Compound	Space group	System	Method	Remark	Result
a-Al2O3-coated a-InGaZnO4	-	O atom (bonded to 2 Al at 1.70 to 1.75 Å and 1 In at 2.15 Å; 0.5 Å into the amorphous InGaZnO4 from the interface) in a stack	PBEsol ΔSCF on HSE06 geometries	atoms' shifts narrowly missed their lab check; one small model of the interface	ΔBE(O 1s) vs. the amorphous InGaZnO4 interior mean -0.12 eV; O 1s binding-energy shift in the initial-state approximation, referenced to the mean line inside the amorphous InGaZnO4 layer -1.18 eV; core-hole screening contribution to the O 1s shift with respect to the average line in the interior of the amorphous InGaZnO4 1.06 eV
SiHF(a) → SiF(a) + H(a) on the Ir(111) facet	-	-	optB88-vdW//rev-vdW-DF2	not checked against measurements	reaction energy relative to isolated adsorbed species, without coadsorbate interactions -0.76 eV
O vacancy with added 2 H near the interface of Al2O3 on Si(001)	-	0.2 Å into the amorphous Al2O3 from interface 1, the upper (001) face of Si against Al2O3	HISS	one site in one model; shallow levels aren't counted; the passivant doesn't stay bonded at the defect; includes a wider rearrangement of the stack; its depth differs with its charge	thermodynamically stable charge state with the Fermi level at the Si valence band maximum 2 e; stable charge state with the Fermi level at the conduction band minimum of Si 0.00 e
substrate-free Hf0.5Zr0.5O2 film with a thickness of 8 cation layers, cut parallel to the (001) plane of the polar Pca21 crystal	-	polar axis c, Hf and Zr in alternate planes, with 2 H2O taken up on each face and 1 × (H⁺ taken off on the positive face and H⁺ added on the negative face) per 26 Å² cell	r2SCAN on r2SCAN+rVV10 geometries	not checked against measurements; sensitive to the arrangement of H	vacuum level offset ΔE_vac (positive polar face minus negative polar face) 0.70 eV
pristine W(110)	-	C atom (bonded to H and 2 N, and to 2 W of the surface) of intact adsorbed 1,2,4-triazole, coverage 0.88 per nm²	PBEsol ΔSCF on r2SCAN+rVV10 geometries	its lab check passed, but had no case like this	C 1s binding energy (referenced to the Fermi level, calibrated to one measured line) 286.10 eV
*Mo(PF3)2 → *Mo(PF3) + *PF3 on the Si-terminated (110) facet of Mo3Si	-	-	harmonic transition-state theory on optB88-vdW//rev-vdW-DF2	the same calculation in rev-vdW-DF2 missed its lab check on barriers	log₁₀ of the forward rate constant kf (s⁻¹) at 200 °C 2.6; log₁₀ of the forward rate constant kf (s⁻¹) at 300 °C 4.6; log₁₀ of the forward rate constant kf (s⁻¹) at 400 °C 6.0; common logarithm of the rate constant of the back reaction in s⁻¹ per site, at 300 °C and unit coverages 4.7
adsorbed AlCl3 on an unsupported WSe2 monolayer	-	coverage 0.66 per nm², intact	RPA+rSE@PBEsol//r2SCAN+rVV10	not checked against measurements; counts from the monomer, though the vapour can be largely dimers	energy of adsorption, negative when adsorption is favorable -0.75 eV
amorphous mixed oxide of indium, gallium and zinc in the atomic proportions 1:2:1	-	Ga atom (neighbours O at 1.84, 1.87, 2.02 and 2.08 Å; H at 1.60 Å; nearest metal Ga at 3.08 Å; 1.6 Å from the defect) at interstitial H (charge -1; as H on metal; nearest metals Ga at 1.6 Å, Ga at 2.4 Å, Ga at 2.7 Å, Ga at 2.8 Å and Zn at 3.4 Å)	r²SCAN	not checked against measurements; a learned potential made the glass; usually not the lowest form at this charge; without the cell's charged background, about 0.2 eV higher per unit of positive charge; with the core hole its sign may differ	Ga 1s binding energy shift in the initial-state approximation, relative to the Ga mean in the pristine film -0.33 eV; initial-state Ga 1s core-level binding energy shift relative to the same atom in the defect-free structure -0.65 eV
P21/c Hf0.5Zr0.5O2 with 18.8% of the cations replaced by Sm, charge-balanced by O vacancies at 4.69% site concentration	-	stress-free, one quasi-random Hf13Zr13Sm6O61 cell	PBEsol	not checked against measurements	smallest pseudocubic lattice constant 5.207 Å; intermediate pseudocubic lattice parameter 5.229 Å; pseudocubic long-axis length 5.341 Å
titanium monosilicide	Pnma	oxygen trapped by the titanium vacancy	RPBE on rescaled r2SCAN geometries	not checked against measurements	log10 of the vacancy concentration per host atom required to trap 50% of the O at 100 °C -13.7; log10 of the vacancy concentration per host atom required to trap 50% of the O at 400 °C -7.7; log10 of the vacancy concentration per host atom required to trap 50% of the O at 800 °C -5.0
a Si dangling bond (backed by two Si and one O) near the interface of HfO2 on Si(001)	-	0.4 Å into the Si from interface 1, the upper (001) face of Si against HfO2, total charge 0, reaction: Si• + HF → Si-F + H	HISS	one path at one site in one model; the released atom ends up bonded, not free; an end point may not be fully relaxed; more than one step, with one saddle converged; the path dips below its start; the reactants have a lower arrangement; not checked against measurements	ETS − EIS 0.23 eV
surface step CH2C(C)O* + O* → CHC(C)O* + OH* on the (110) face of molybdenum	-	-	harmonic transition-state theory on rev-vdW-DF2	this method missed its lab check on barriers	log10(kf/s⁻¹) at 200 °C, per site at unit coverages -4.5; log10(kf/s⁻¹) at 300 °C, per site at unit coverages -1.5; log10(kf/s⁻¹) at 400 °C, per site at unit coverages 0.7; common logarithm of the rate constant of the back reaction in s⁻¹ per site, at 300 °C and unit coverages 8.5
aqueous cleavage of the Si-C bond of Si(OH)3-CH2OH (a cluster model of a low-k film, as made or after a plasma) by OH⁻	-	3 further explicit waters, etchant at 1 mol/L, associative path	ωB97M-V/SMD//B3LYP-D4	this method missed its lab check	overall free-energy barrier ΔG‡ (25 °C, largest climb from the reactants or any earlier minimum) 110.3 kJ mol⁻¹; log10 k (Eyring, per bond, k in s⁻¹, 25 °C, 1 M etchant) -6.5; decimal logarithm of the second-order Eyring rate coefficient per bond in dm³ mol⁻¹ s⁻¹ at 25 °C and infinite dilution -5.3
dissociation of adsorbed CN into C* and N* on Ru(10-11)	-	-	r2SCAN+rVV10//rev-vdW-DF2	the same calculation in rev-vdW-DF2 missed its lab check	Ea from the adsorbed reactant 1.21 eV
wurtzite GaN with Y on 8.33% of the cation sites	-	(0001) film at 0% biaxial strain, one quasi-random Ga44Y4N48 cell, uniform polarization reversal through the layered hexagonal structure	PBEsol	the same calculation in r2SCAN+rVV10 missed its lab check; real films switch at far lower fields	intrinsic Ec from the steepest slope of the path (forward) 39.3 MV/cm; intrinsic switching field from the maximum slope of the energy path, backward 39.3 MV/cm
the aqueous equilibrium [SnF4(OH)2]²⁻ + HF ⇌ [SnF5(OH)]²⁻ + H2O	-	-	ωB97M-V/SMD//B3LYP-D4 with no outer waters	not checked against measurements, and ωB97M-V/SMD's mean absolute error on binding constants is 8.1 log units	decadic logarithm of Keq at 25 °C 8.8; standard Gibbs free energy of reaction at 25 °C -50.0 kJ mol⁻¹
(111)-oriented CoSi2 with a bare surface ending in the atomic planes Si, Co, Si	-	surface Si atom (bonded to 3 Co and 2 Si, and to Cl and Hf of the adsorbate; level with the adsorbate-free surface's top heavy atom; one of 2 alike) beside intact adsorbed HfCl4, coverage 0.91 per nm²	r2SCAN ΔSCF on r2SCAN+rVV10 geometries	its lab check passed, but had no case like this; at best metastable, as a reacted form is lower	Si 2p3/2 binding energy (referenced to the Fermi level, calibrated to one measured line) 99.42 eV; ΔEB(Si 2p3/2) relative to the substrate line 0.04 eV; Si 2p3/2 CLS in the initial-state approximation, relative to the substrate peak 0.13 eV; core-hole screening contribution to the Si 2p3/2 BE shift relative to the substrate signal -0.09 eV
otherwise H-covered Si(001)-2×1	-	reaction Cl* + H* → HCl(g) (recombinative desorption) at neighbouring atoms of two dimers in one row (Si-Cl and C-H), 2.36 nm² cell	rev-vdW-DF2//r2SCAN+rVV10	r2SCAN+rVV10 missed its lab check on barriers; a higher saddle may lie on the way; a lower path may exist; other bonds change too; the saddle may be that of another motion; the surface rearranged as it relaxed	barrier height 3.27 eV; barrier for the back reaction of the adsorbed products 0.07 eV; overall activation energy, largest rise from any state to a later one, with desorption included 3.46 eV
Rh(cyclo[CH2CH2CHCHCH2CHCHCH]) adsorbed on Rh(111) precovered with 4.0 N per nm²	-	1.01 nm² cell	rev-vdW-DF2	-	minimum Rh-Rh bond length between adsorbate and surface 2.73 Å; length of the longest Rh-C bond within the adsorbed species 2.33 Å; longest C-C bond length in the adsorbate 1.53 Å
a shorted capacitor of tetragonal (P4mm) BaTiO3 (001) between Pt(001) electrodes	-	17 cation planes thick, ending in TiO2, at -1% biaxial strain, fcc Pt strained to fit the film, abrupt single-domain model	r2SCAN+rVV10	the same calculation in HSE06 missed its lab check; sensitive to the k-mesh; carriers spilled into the film in r2SCAN+rVV10, so barriers and fields reflect a pinned band edge, not the interface	electron barrier height for polarization directed away from the interface 0.46 eV; φBn at the interface where P points from the film into the electrode -0.31 eV; hole barrier height for polarization directed away from the interface 1.78 eV; Schottky barrier for holes ΦBp (P toward the contact) 2.55 eV
Sigma 25 (534)[11-2] symmetric tilt CSL boundary in Nb (BCC)	-	-	r²SCAN	not checked against measurements; may depend on the cell's size	work of separation, W_sep 4.02 J/m^2
the gas-phase ion-pair formation e⁻ + Se(OEt)2 → Se(OEt)⁻ + OEt⁺ (rearranged) + e⁻	-	-	CCSD(T)//ωB97X-D3(BJ)	not checked against measurements	thermochemical threshold at 0 K 6.96 eV
the aqueous cleavage of the Si-O bond of SiF3-OSi(OH)3 (a cluster model of SiO2) by HF with H3O⁺	-	3 further explicit waters, etchant at 1 mol/L, its parts already together, associative path	r2SCAN-D4/SMD//B3LYP-D4	this method missed its lab check	overall free-energy barrier ΔG‡ (25 °C, largest climb from the reactants or any earlier minimum) 39.4 kJ mol⁻¹; log10 of the Eyring rate constant per bond (s⁻¹) at 25 °C and 1 M preassociated etchant 5.9
product complex for the gas-phase ligand-exchange reaction TiF4 + Al(CH3)3 → Ti(CH3)F3 + Al(CH3)2F	-	singlet	PW6B95-D3(BJ)//ωB97X-D3(BJ)	not checked against measurements	H_rel (298 K, separated reactants as zero) -133.5 kJ mol⁻¹